First-principles data

Formula  Space group  Case  Functional  Remark  Result
PdAl2  Fm-3m, No. 225  calcium incorporated on the palladium sublattice, 5% Ca  GGA-PBEsol  -  D(E) averaged from about 0.4 eV below to about 0.4 eV above E_F 0.352 states/eV per atom
Nb2IrSi2  C2/m  neutral Ir vacancy, 30-atom cell  SG4  -  D(E) averaged from about 0.4 eV below to about 0.4 eV above E_F 0.500 states/eV per atom
SrMg2Rh  R3m, No. 160  -  DFT-LDA  -  D(E) averaged from about 0.4 eV below to about 0.4 eV above E_F 0.502 states/eV per atom
NbRhNi  Amm2, No. 38  titanium incorporated on the niobium sublattice (next to 2 Nb, 4 Ni and 6 Rh), 12.5% Ti  optPBE-vdW  -  D(E) averaged from about 0.4 eV below to about 0.4 eV above E_F 0.743 states/eV per atom
LaPtGe2  P21/m  Al substituting for Ge (3-fold site), 1 in 16  r2SCAN meta-GGA  -  D(E) averaged from about 0.4 eV below to about 0.4 eV above E_F 0.380 states/eV per atom
PtNiCu2  I4/mmm, No. 139  cobalt incorporated on the nickel sublattice, 1 in 8  vdW-DF-C09  -  D(E) averaged from about 0.4 eV below to about 0.4 eV above E_F 1.292 states/eV per atom; largest atomic spin magnetic moment 1.766 μ_B
Ti3RuCu2  P4/mmm, No. 123  -  N12  -  D(E) averaged from about 0.4 eV below to about 0.4 eV above E_F 1.008 states/eV per atom; spin polarization near the Fermi level -0.63 %; largest atomic spin magnetic moment 0.554 μ_B
Ti3Ir4In  P4/mmm, No. 123  -  MS-PBEl  -  D(E) averaged from about 0.4 eV below to about 0.4 eV above E_F 0.567 states/eV per atom
HfFePdAl  I-4m2, No. 119  -  MS0  -  D(E) averaged from about 0.4 eV below to about 0.4 eV above E_F 0.415 states/eV per atom; largest atomic spin magnetic moment 1.377 μ_B
Ca3Ag2Zn2P4  P-3m1, No. 164  -  vdW-DF-cx  -  D(E) averaged from about 0.4 eV below to about 0.4 eV above E_F 0.100 states/eV per atom
La4Ag3Cu  P4/mmm, No. 123  -  GGA-PBEsol  -  D(E) averaged from about 0.4 eV below to about 0.4 eV above E_F 1.054 states/eV per atom
In6Ga  C2/m  -  r2SCAN meta-GGA  -  D(E) averaged from about 0.4 eV below to about 0.4 eV above E_F 0.361 states/eV per atom
B11 TiAu  -  -  r²SCAN+rVV10  -  D(E) averaged from about 0.4 eV below to about 0.4 eV above E_F 0.518 states/eV per atom
Sc2V2GeSi  P4mm  -  HSE06 hybrid DFT  -  D(E) averaged from about 0.4 eV below to about 0.4 eV above E_F 0.438 states/eV per atom; spin polarization near the Fermi level 31.54 %; largest atomic spin magnetic moment 0.249 μ_B
Ca4PdAu2Ag  R-3m, No. 166  neutral vacancy on the silver sublattice, 32-atom cell  r2SCAN meta-GGA  -  D(E) averaged from about 0.4 eV below to about 0.4 eV above E_F 0.550 states/eV per atom
Ni5Cu3In4  P3m1  Cd substituting for In (next to 3 Cu, 3 In and 8 Ni), 1 in 12  HSE06 hybrid DFT  -  D(E) averaged from about 0.4 eV below to about 0.4 eV above E_F 0.359 states/eV per atom
YSc2Pt9  P4/mmm, No. 123  neutral vacancy on the platinum sublattice (site 3 of 4), 24-atom cell  TM  -  D(E) averaged from about 0.4 eV below to about 0.4 eV above E_F 0.655 states/eV per atom
ordered Hf0.75Zr0.25C  P4/mmm, No. 123  neutral hydrogen interstitial, 32-atom cell  BEEF-vdW  -  D(E) averaged from about 0.4 eV below to about 0.4 eV above E_F 0.146 states/eV per atom
Mn2TiCrTe6  R3, No. 146  bismuth incorporated on the manganese sublattice (next to 6 Te and 1 Ti), 1 in 8  HISS  -  D(E) averaged from about 0.4 eV below to about 0.4 eV above E_F 0.333 states/eV per atom; spin polarization near the Fermi level 10.44 %; net magnetic moment of the simulation cell (spin only) 6.103 μ_B; largest atomic spin magnetic moment 4.625 μ_B
orthorhombic SrCuO2  -  silver incorporated on the strontium sublattice, 1 in 8  GGA-PBEsol  -  D(E) averaged from about 0.4 eV below to about 0.4 eV above E_F 0.170 states/eV per atom
La6GeSe5  C2/m  I substituting for Se (site 3 of 3), 1 in 15  HSE06 hybrid DFT  -  D(E) averaged from about 0.4 eV below to about 0.4 eV above E_F 0.402 states/eV per atom
Ti2NbTa2C5  R-3m, No. 166  neutral vacancy on the tantalum sublattice, 40-atom cell  r²SCAN+SOC  -  D(E) averaged from about 0.4 eV below to about 0.4 eV above E_F 0.255 states/eV per atom
Fe2CoPt2Ni3  P4mm, No. 99  rhodium incorporated on the cobalt sublattice, 1 in 4  OFR2  -  D(E) averaged from about 0.4 eV below to about 0.4 eV above E_F 0.805 states/eV per atom; spin polarization near the Fermi level -48.60 %; net magnetic moment of the simulation cell (spin only) 40.61 μ_B; largest atomic spin magnetic moment 3.031 μ_B
Co5PdHfGe4  Amm2, No. 38  -  WC  -  D(E) averaged from about 0.4 eV below to about 0.4 eV above E_F 0.751 states/eV per atom
L21 Co2FeAl  -  lithium incorporated on the cobalt sublattice, 6.25% Li  r2SCAN meta-GGA  -  D(E) averaged from about 0.4 eV below to about 0.4 eV above E_F 0.363 states/eV per atom; spin polarization near the Fermi level -4.49 %; net magnetic moment of the simulation cell (spin only) 39.66 μ_B; largest atomic spin magnetic moment 2.916 μ_B
CaNb11Au4  Immm, No. 71  close pair  r²SCAN+SOC  -  D(E) averaged from about 0.4 eV below to about 0.4 eV above E_F 0.989 states/eV per atom
CoIn5  I4/mcm, No. 140  copper incorporated on the cobalt sublattice, 1 in 4  HSE06 hybrid DFT  -  D(E) averaged from about 0.4 eV below to about 0.4 eV above E_F 0.334 states/eV per atom
MoAlB4  Immm  -  r2SCAN meta-GGA  -  D(E) averaged from about 0.4 eV below to about 0.4 eV above E_F 0.263 states/eV per atom
Mg5Al9  R-3m  -  r2SCAN meta-GGA  -  D(E) averaged from about 0.4 eV below to about 0.4 eV above E_F 0.390 states/eV per atom
KCuF3  Pm-3m  Fe substituting for Cu, 1 in 7  GGA-PBEsol  doubtful: two programs disagree under PBEsol  D(E) averaged from about 0.4 eV below to about 0.4 eV above E_F 0.354 states/eV per atom; spin polarization near the Fermi level 1.15 %; net magnetic moment of the simulation cell (spin only) 0.141 μ_B
iridium monoboride (IrB)  Cmcm, No. 63  cobalt incorporated on the iridium sublattice, 1 in 16  BEEF-vdW  -  D(E) averaged from about 0.4 eV below to about 0.4 eV above E_F 0.152 states/eV per atom
L12 Ni3Sn  Pm-3m, No. 221  iridium incorporated on the nickel sublattice, 8.33% Ir  r2SCAN meta-GGA  -  D(E) averaged from about 0.4 eV below to about 0.4 eV above E_F 0.831 states/eV per atom